First-principles data

amorphous InGaZnO4 (a-InGaZnO4), O atom (bonded to 1 In, 1 Ga and 2 Zn; 2.94 Å from the defect) at an O vacancy holding one H (charge +1; as H on metal; the missing O was bonded to 1 Ga and 2 Zn; nearest metals Zn at 1.8 Å, Zn at 2.6 Å, Ga at 3.5 Å, Zn at 3.6 Å and Zn at 3.6 Å) by r2SCAN (remark: not checked against measurements; a learned potential made the glass; includes a lasting rearrangement of the glass; without the cell's charged background, about 0.2 eV higher per unit of positive charge; with the core hole its sign may differ) => initial-state O 1s binding energy relative to the average for oxygen in the defect-free film 0.66 eV, initial-state O 1s core-level binding energy shift relative to the same atom in the defect-free structure 0.12 eV
amorphous In-Ga-Zn oxide (In:Ga:Zn = 2:1:1), O atom (neighbours In at 2.08 Å (which has 4 O), In at 2.20 Å (5 O), In at 2.22 Å (5 O), In at 2.23 Å (5 O); 2.3 Å from the defect) at an O vacancy (charge 0; the missing O was bonded to 3 In; nearest metals In at 1.7 Å, In at 1.9 Å, In at 2.3 Å, In at 3.1 Å and Ga at 3.3 Å) by r2SCAN (remark: not checked against measurements; a learned potential made the glass; with the core hole its sign may differ) => initial-state O 1s binding energy relative to the average for oxygen in the defect-free film 0.24 eV, initial-state O 1s core-level binding energy shift relative to the same atom in the defect-free structure 0.55 eV
amorphous In-Ga-Zn oxide (In:Ga:Zn = 3:1:1), O atom (bonded to 2 In and 2 Ga; 3.95 Å from the defect) at interstitial H (charge +1; as a hydroxyl; nearest metals Ga at 2.5 Å, Zn at 2.6 Å, In at 2.7 Å, In at 2.9 Å and In at 3.1 Å) by r2SCAN (remark: not checked against measurements; a learned potential made the glass; without the cell's charged background, about 0.2 eV higher per unit of positive charge; with the core hole its sign may differ) => initial-state O 1s binding energy relative to the average for oxygen in the defect-free film 0.54 eV, initial-state O 1s core-level binding energy shift relative to the same atom in the defect-free structure -0.10 eV
amorphous InGaZnO_x (In/Ga/Zn molar ratio 4/2/3), O atom (bonded to 2 In and 1 Ga; 3.89 Å from the defect) at an O vacancy (charge +2; the missing O was bonded to 1 In, 1 Ga and 2 Zn; nearest metals Zn at 2.1 Å, In at 2.5 Å, Ga at 2.6 Å, Zn at 2.7 Å and Zn at 3.5 Å) by r2SCAN (remark: not checked against measurements; a learned potential made the glass; includes a lasting rearrangement of the glass; without the cell's charged background, about 0.2 eV higher per unit of positive charge; with the core hole its sign may differ) => initial-state O 1s binding energy relative to the average for oxygen in the defect-free film -0.47 eV, initial-state O 1s core-level binding energy shift relative to the same atom in the defect-free structure -0.28 eV
amorphous In-Zn-O with In:Zn = 1:1, O atom (bonded to 1 In and 3 Zn; 3.17 Å from the defect) at an O vacancy (charge 0; the missing O was bonded to 2 In and 2 Zn; nearest metals Zn at 1.6 Å, In at 2.0 Å, Zn at 2.1 Å, In at 2.3 Å and Zn at 3.4 Å) by r2SCAN (remark: not checked against measurements; a learned potential made the glass; it may ionize in a larger cell; with the core hole its sign may differ) => initial-state O 1s binding energy relative to the average for oxygen in the defect-free film 0.08 eV, initial-state O 1s core-level binding energy shift relative to the same atom in the defect-free structure 0.04 eV
amorphous Ga-Zn oxide (Ga:Zn = 5:1), O atom (bonded to 3 Ga; to 2 Ga without the defect; 3.59 Å from the defect) at an O vacancy holding one H (charge -1; as H on metal; the missing O was bonded to 3 Ga; nearest metals Ga at 1.6 Å, Ga at 1.8 Å, Ga at 2.1 Å, Ga at 3.4 Å and Ga at 3.4 Å) by r2SCAN (remark: not checked against measurements; a learned potential made the glass; metals trap two of the electrons, and in HSE06 such forms are almost never as stable as charge +1; without the cell's charged background, about 0.2 eV higher per unit of positive charge; with the core hole its sign may differ) => initial-state O 1s binding energy relative to the average for oxygen in the defect-free film -0.35 eV, initial-state O 1s core-level binding energy shift relative to the same atom in the defect-free structure -0.05 eV
amorphous In-Ga oxide (In:Ga = 1:2), O atom (bonded to 2 In and 2 Ga; 3.89 Å from the defect) at interstitial H (charge -1; as a hydroxyl; nearest metals In at 2.6 Å, In at 2.7 Å, Ga at 2.9 Å, Ga at 3.0 Å and Ga at 3.2 Å) by r2SCAN (remark: not checked against measurements; a learned potential made the glass; metals trap two of the electrons, and in HSE06 such forms are almost never as stable as charge +1; includes a lasting rearrangement of the glass; without the cell's charged background, about 0.2 eV higher per unit of positive charge; with the core hole its sign may differ) => initial-state O 1s binding energy relative to the average for oxygen in the defect-free film -0.03 eV, initial-state O 1s core-level binding energy shift relative to the same atom in the defect-free structure 0.11 eV
amorphous InGaZnO_x (In/Ga/Zn molar ratio 5/1/3), O atom (bonded to 2 In and 1 Ga; 3.15 Å from the defect) at an O vacancy holding two H (charge +2; as one H on metal and a hydroxyl; the missing O was bonded to 3 In and 1 Zn; nearest metals In at 2.1 Å, In at 2.1 Å, In at 2.6 Å, Zn at 2.7 Å and In at 3.6 Å) by r2SCAN (remark: not checked against measurements; a learned potential made the glass; includes a lasting rearrangement of the glass; without the cell's charged background, about 0.2 eV higher per unit of positive charge; with the core hole its sign may differ) => initial-state O 1s binding energy relative to the average for oxygen in the defect-free film -0.18 eV, initial-state O 1s core-level binding energy shift relative to the same atom in the defect-free structure 0.15 eV